[LAK on r2SCAN geometries] amorphous In-Ga-Zn oxide (In:Ga:Zn = 10:1:1), H atom (of a hydroxyl; nearest O at 0.990 and 1.79 Å; its O has Zn at 2.00 Å (which has 5 O), In at 2.24 Å (6 O), In at 2.32 Å (6 O)) at interstitial H (charge +1; as a hydroxyl; nearest metals Zn at 2.5 Å, In at 2.8 Å, In at 2.9 Å, In at 3.0 Å and In at 3.0 Å) (remark: such values missed their lab check, which had only other elements; a learned potential made the glass; the structure isn't a minimum in HSE06; includes a lasting rearrangement of the glass): nuclear quadrupole coupling constant C_Q of ²H = 0.218 MHz, quadrupolar asymmetry parameter η_Q = 0.04
[r2SCAN] amorphous In-Ga oxide (In:Ga = 1:2), H atom (of a hydroxyl; nearest O at 1.000 and 1.64 Å; its O has Ga at 1.96 Å (which has 5 O), In at 2.17 Å (6 O), In at 2.64 Å (7 O)) at an O vacancy holding two H (charge +2; as one H on metal and a hydroxyl; the missing O was bonded to 1 In and 2 Ga; nearest metals Ga at 1.9 Å, In at 2.2 Å, Ga at 2.5 Å, Ga at 2.8 Å and Ga at 3.6 Å) (remark: such values missed their lab check, which had only other elements; a learned potential made the glass): nuclear quadrupole coupling constant C_Q of ²H = 0.189 MHz, quadrupolar asymmetry parameter η_Q = 0.12